r²SCAN gives Ru2LaSi2N (I4/mmm, no. 139) a ρλ figure of merit along the worst transport axis of 39.4 ×10⁻¹⁶ Ω m².

r²SCAN gives Al2Ru2LaB (P4/mmm, no. 123) a ρλ figure of merit along the worst transport axis of 27.5 ×10⁻¹⁶ Ω m².

r²SCAN gives Ga2Ag5Mg4 (P2/m, no. 10) a ρλ figure of merit along the worst transport axis of 18.1 ×10⁻¹⁶ Ω m².

r²SCAN predicts that AlZnAu3 (Cmcm, no. 63) has a ρλ figure of merit along the worst transport axis of 11.1 ×10⁻¹⁶ Ω m².

r²SCAN predicts that PuUN2 (R-3m, no. 166) has a ρλ figure of merit along the worst transport axis of 19.2 ×10⁻¹⁶ Ω m² and a current spin polarization of -41 %.

r²SCAN gives ZnPt2La (Pmmn, no. 59) a ρλ figure of merit along the worst transport axis of 87.8 ×10⁻¹⁶ Ω m².

r²SCAN gives CuY3Se2 (C2/m, no. 12) a ρλ figure of merit along the worst transport axis of 40.5 ×10⁻¹⁶ Ω m².

r2SCAN+rVV10 gives La2Fe3 (P-3m1) a ρλ figure of merit along the worst transport axis of 61.2 ×10⁻¹⁶ Ω m².

r²SCAN predicts that Al3Zn5Ca2 (Ibam, no. 72) has a ρλ figure of merit along the worst transport axis of 13.9 ×10⁻¹⁶ Ω m².

r²SCAN gives AlGaNbTi (Pmmm, no. 47) a ρλ figure of merit along the worst transport axis of 11.7 ×10⁻¹⁶ Ω m².

r²SCAN predicts that Co2ZnIn (Pmmm) has a ρλ figure of merit along the worst transport axis of 12.1 ×10⁻¹⁶ Ω m² and a current spin polarization of 73 %.

r²SCAN gives ErRhGa (Pnma) a ρλ figure of merit along the worst transport axis of 46.1 ×10⁻¹⁶ Ω m².

r²SCAN gives Pd2IrMg4 (R-3m, no. 166) a ρλ figure of merit along the worst transport axis of 17.2 ×10⁻¹⁶ Ω m².

r²SCAN predicts that Al9Pd2Y3 (Immm, no. 71) has a ρλ figure of merit along the worst transport axis of 43.6 ×10⁻¹⁶ Ω m².

r²SCAN predicts that Ga3InZn4Ba2 (P-4m2, no. 115) has a ρλ figure of merit along the worst transport axis of 20.0 ×10⁻¹⁶ Ω m².

r²SCAN predicts that Al4Au4Y3 (Immm, no. 71) has a ρλ figure of merit along the worst transport axis of 29.0 ×10⁻¹⁶ Ω m².

r²SCAN predicts that NiZnSb2 (P-3m1) has a ρλ figure of merit along the worst transport axis of 16.2 ×10⁻¹⁶ Ω m².

r²SCAN predicts that GaInSr (C2/m, no. 12) has a ρλ figure of merit along the worst transport axis of 57.8 ×10⁻¹⁶ Ω m².

r²SCAN predicts that Pd6Ni2Co (Fmmm, no. 69) has a ρλ figure of merit along the worst transport axis of 9.48 ×10⁻¹⁶ Ω m² and a current spin polarization of 32 %.

r2SCAN+rVV10 gives PuCa4Te5 (I4/mmm, no. 139) a ρλ figure of merit along the worst transport axis of 374 ×10⁻¹⁶ Ω m² and a current spin polarization of 49 %.

r²SCAN gives Ti4GaC2Bi (P-6m2, no. 187) a ρλ figure of merit along the worst transport axis of 74.2 ×10⁻¹⁶ Ω m².

r²SCAN predicts that NaCe4S5 (I4/m) has a ρλ figure of merit along the worst transport axis of 31.7 ×10⁻¹⁶ Ω m² and a current spin polarization of -14 %.

r²SCAN predicts that MoTa3 (P21/m, no. 11) has a ρλ figure of merit along the worst transport axis of 9.64 ×10⁻¹⁶ Ω m².

r2SCAN+rVV10 predicts that LaTiSb2 (P4/nmm) has a ρλ figure of merit along the worst transport axis of 292 ×10⁻¹⁶ Ω m².

r²SCAN predicts that Ir4Ru5Nb4 (I4/m, no. 87) has a ρλ figure of merit along the worst transport axis of 22.1 ×10⁻¹⁶ Ω m².

r²SCAN predicts that Ta2PtAl3 (R-3m) has a ρλ figure of merit along the worst transport axis of 16.7 ×10⁻¹⁶ Ω m².

r²SCAN gives MgSr3Ba4 (P4/mmm, no. 123) a ρλ figure of merit along the worst transport axis of 132 ×10⁻¹⁶ Ω m² and a current spin polarization of 9 %.

r²SCAN gives PdPt14Ge (Cmmm) a ρλ figure of merit along the worst transport axis of 7.54 ×10⁻¹⁶ Ω m².

r²SCAN predicts that Zn2RhSc (I4/mmm, no. 139) has a ρλ figure of merit along the worst transport axis of 18.3 ×10⁻¹⁶ Ω m².

r²SCAN gives Zn3La4Ge (P4/mmm, no. 123) a ρλ figure of merit along the worst transport axis of 28.4 ×10⁻¹⁶ Ω m².

r²SCAN predicts that Mo3Nb3B4 (Amm2, no. 38) has a ρλ figure of merit along the worst transport axis of 16.3 ×10⁻¹⁶ Ω m².

r²SCAN gives Pd2Mg5Sc (Immm, no. 71) a ρλ figure of merit along the worst transport axis of 12.9 ×10⁻¹⁶ Ω m².